First-principles data

Q: What does r2SCAN+rVV10 give for CaNi(0001) (R-3m, no. 166)?
A: The specific surface energy is 0.46 J m-2.

Task: estimate the r2SCAN+rVV10 result for LiHg2AlSe4(110) (I-4, no. 82).
Answer: specific surface energy 0.59 J m-2

Task: estimate the r2SCAN meta-GGA result for the (11-22) surface of Ta6Ga5 (P63/mmc).
Answer: specific surface energy 2.26 J m-2

Q: What does r2SCAN meta-GGA give for HfBe2(0001) (P6/mmm, no. 191)?
A: The specific surface energy is 2.49 J m-2.

Q: What does r2SCAN+rVV10 give for Pb2ZrTiO6(211) (P4mm, no. 99)?
A: The specific surface energy is 1.19 J m-2.

Q: What does r2SCAN+rVV10 give for Ti2GaN(10-11) (P6_3/mmc, no. 194)?
A: The specific surface energy is 2.27 J m-2.

Q: What does r2SCAN meta-GGA give for the (100) surface of YMgFe4 (F-43m)?
A: The specific surface energy is 1.63 J m-2.

Task: estimate the r2SCAN+rVV10 result for La2O(001) (P4/mmm, no. 123).
Answer: specific surface energy 0.94 J m-2

Q: What does r2SCAN meta-GGA give for Na2MgSiO4(10-2) (Pc, no. 7) (remark: may be polar)?
A: The specific surface energy is 1.09 J m-2.

Q: What does r2SCAN meta-GGA give for Zr3Te2S4(0001) (P3m1, no. 156)?
A: The specific surface energy is 0.04 J m-2.

Q: What does r2SCAN meta-GGA give for CoNi3Ge4(111) (Pm, no. 6)?
A: The specific surface energy is 1.57 J m-2.

Task: estimate the r2SCAN+rVV10 result for K2WO4(010) (Pnma, no. 62) (remark: perhaps lowered by a distortion).
Answer: specific surface energy 0.36 J m-2

Q: What does r2SCAN meta-GGA give for the (100) surface of Mg2In5 (C2/c)?
A: The specific surface energy is 0.44 J m-2.

Q: What does r2SCAN meta-GGA give for AgCdAlTe3(51-2) (Cm, no. 8)?
A: The specific surface energy is 0.30 J m-2.

Task: estimate the r2SCAN meta-GGA result for KSnAs(11-20) (P6_3mc, no. 186).
Answer: specific surface energy 0.52 J m-2

Q: What does r2SCAN meta-GGA give for the (120) surface of Y17Ir6AsO36 (P1) (remark: may be polar)?
A: The specific surface energy is 1.43 J m-2.

Q: What does r2SCAN meta-GGA give for Be8Cd8Si16As31P(01-2) (P1, no. 1) (remark: may be polar)?
A: The specific surface energy is 0.81 J m-2.

Q: What does r2SCAN meta-GGA give for Ba3FeN3(10-12) (P6_3/m, no. 176)?
A: The specific surface energy is 0.59 J m-2.

Q: What does r2SCAN meta-GGA give for Sr3Ga2O6(011) (P2_1/c, no. 14) (remark: perhaps lowered by a distortion)?
A: The specific surface energy is 0.84 J m-2.

Task: estimate the r2SCAN meta-GGA result for Pd2HfGa(11-22) (P6_3/mmc, no. 194).
Answer: specific surface energy 1.81 J m-2

Q: What does r2SCAN+rVV10 give for Cu4SnP10(10-11) (R3m, no. 160) (remark: may be polar)?
A: The specific surface energy is 0.95 J m-2.

Q: What does r2SCAN meta-GGA give for Lu2Ni2Al(013) (Immm, no. 71) (nonmagnetic calculation)?
A: The specific surface energy is 1.56 J m-2.

Q: What does r2SCAN+rVV10 give for Sc4SbTe3(001) (I4/mmm, no. 139)?
A: The specific surface energy is 0.56 J m-2.

Task: estimate the r2SCAN+rVV10 result for SrAg2GeS4(010) (I222, no. 23).
Answer: specific surface energy 0.45 J m-2

Q: What does r2SCAN meta-GGA give for LaTaN3(001) (P2_1/c, no. 14) (remark: may be polar)?
A: The specific surface energy is 1.40 J m-2.

Task: estimate the r2SCAN meta-GGA result for the (0001) surface of MoPd3 (R-3m).
Answer: specific surface energy 1.40 J m-2

Q: What does r2SCAN meta-GGA give for Ca3Pd4Si4(013) (Immm, no. 71)?
A: The specific surface energy is 1.17 J m-2.

Task: estimate the r2SCAN+rVV10 result for BaCdGeTe4(110) (Ama2, no. 40).
Answer: specific surface energy 0.37 J m-2

Q: What does r2SCAN+rVV10 give for Rb3(SeH)Se(010) (P2_1/c, no. 14)?
A: The specific surface energy is 0.23 J m-2.

Q: What does r2SCAN+rVV10 give for Ga2Se3(0001) (R-3m, no. 166)?
A: The specific surface energy is 0.16 J m-2.

Task: estimate the r2SCAN+rVV10 result for PrRhI(0001) (P-3m1, no. 164).
Answer: specific surface energy 0.12 J m-2

Task: estimate the r2SCAN+rVV10 result for the (10-10) surface of cinnabar (HgS).
Answer: specific surface energy 0.33 J m-2